Calculated properties

formula, space group, system, experimental value, method, remark, result
MoSi2C3, No. 44, -, -, SevenNet-0 (machine-learned potential), -, minimum optical phonon frequency ω_min at the Γ point (imaginary modes negative) 139.4 cm⁻¹
Cu2CdSiSe3Te, No. 8, -, -, r²SCAN, -, minimum optical phonon frequency ω_min at the Γ point (imaginary modes negative) 45.80 cm⁻¹
W2Ta2Si7Ge, I4mm, -, -, GGA-PBEsol, -, minimum optical phonon frequency ω_min at the Γ point (imaginary modes negative) 137.8 cm⁻¹
WIr2Ni, No. 139, -, -, GGA-PBEsol, -, minimum optical phonon frequency ω_min at the Γ point (imaginary modes negative) 133.3 cm⁻¹
YInAl2N4, No. 82, "biaxially strained by +4.5% in the (001) plane, cell otherwise fixed", -, PET-OMAD-S+D3(BJ) (machine-learned potential), -, minimum optical phonon frequency ω_min at the Γ point (imaginary modes negative) 150.5 cm⁻¹
Si3GeTe4I4, P1, -2.25% biaxial strain in the (010) plane, -, rVV10, -, minimum optical phonon frequency ω_min at the Γ point (imaginary modes negative) 32.34 cm⁻¹
CsRb2At3, No. 164, "biaxially strained by +1% in the (0001) plane, cell otherwise fixed", -, r²SCAN, -, minimum optical phonon frequency ω_min at the Γ point (imaginary modes negative) 28.74 cm⁻¹; average electronic part of the relative permittivity 2.858; directionally averaged long-wavelength refractive index 1.690; optical birefringence (extraordinary minus ordinary) 0.002
In2Al2SbAs3, No. 115, "+1.5% [001] uniaxial strain, lateral dimensions fixed", -, HSE, -, minimum optical phonon frequency ω_min at the Γ point (imaginary modes negative) 42.80 cm⁻¹
SnNI, P4/nmm, -, -, optB88-vdW, -, minimum optical phonon frequency ω_min at the Γ point (imaginary modes negative) -59.08 cm⁻¹
KInSi, No. 187, -, -, PET-MAD-S 1.6 (machine-learned potential), -, minimum optical phonon frequency ω_min at the Γ point (imaginary modes negative) 88.20 cm⁻¹
ZrTi2NbGe2, P4mm, -, -, PET-OMat-S (machine-learned potential), -, minimum optical phonon frequency ω_min at the Γ point (imaginary modes negative) 110.8 cm⁻¹
L12 MnNi3, No. 221, +2% uniaxial strain parallel to [110], -, MEAM (force field), -, minimum optical phonon frequency ω_min at the Γ point (imaginary modes negative) 199.7 cm⁻¹
Mg2SiO4, Cmc21, -1.2% biaxial strain in the (001) plane, "unstrained Mg2SiO4 (olivine): refractive index = 1.651 (at 589 nm, mean index)", r²SCAN, -, minimum optical phonon frequency ω_min at the Γ point (imaginary modes negative) 109.0 cm⁻¹; average electronic part of the relative permittivity 3.070; directionally averaged long-wavelength refractive index 1.752
CaGe2O5, P-1, +1% biaxial strain in the (100) plane, -, r²SCAN, -, minimum optical phonon frequency ω_min at the Γ point (imaginary modes negative) 100.2 cm⁻¹
Mg2CdZnO4, Pmmm, -, -, vdW-DF-cx, -, minimum optical phonon frequency ω_min at the Γ point (imaginary modes negative) 123.8 cm⁻¹
Pt3Au2, No. 164, +3% isotropic strain within the (11-20) plane, -, EAM (force field), -, minimum optical phonon frequency ω_min at the Γ point (imaginary modes negative) 33.26 cm⁻¹
PdNiGe2Si2, R-3m, on the lattice of CoNiGe2Si2, -, GGA-PBEsol, -, minimum optical phonon frequency ω_min at the Γ point (imaginary modes negative) 59.37 cm⁻¹
Pb3Sn2S2Se3, No. 160, -, -, r²SCAN, doubtful, minimum optical phonon frequency ω_min at the Γ point (imaginary modes negative) -35.82 cm⁻¹
Hf3SnO8, No. 121, +3.6% isotropic strain within the (001) plane, -, GGA-PBEsol, -, minimum optical phonon frequency ω_min at the Γ point (imaginary modes negative) -34.61 cm⁻¹; average electronic part of the relative permittivity 5.279; directionally averaged long-wavelength refractive index 2.298; optical birefringence (extraordinary minus ordinary) -0.149
wolframite-type MgWO4, -, -1% isotropic strain within the (001) plane, -, HSE, -, minimum optical phonon frequency ω_min at the Γ point (imaginary modes negative) 99.67 cm⁻¹
CaC2-type BaO2, -, -1.5% uniaxial strain parallel to [110], -, r²SCAN, -, minimum optical phonon frequency ω_min at the Γ point (imaginary modes negative) 160.6 cm⁻¹
hexagonal Al4SiC4, -, +0.75% isotropic strain within the (0001) plane, -, GGA-PBEsol, -, minimum optical phonon frequency ω_min at the Γ point (imaginary modes negative) 80.67 cm⁻¹
ordered In0.2Ga0.8Sb, No. 160, at p = 3 GPa, -, GGA-PBEsol, -, minimum optical phonon frequency ω_min at the Γ point (imaginary modes negative) 25.32 cm⁻¹
MgRh5, No. 155, at p = 6 GPa, -, r²SCAN, -, minimum optical phonon frequency ω_min at the Γ point (imaginary modes negative) 115.3 cm⁻¹